Simulation summary

At the r2SCAN level, Sr2MgIn8 in P4/mmm shows a D(EF) of 0.46 per eV per atom.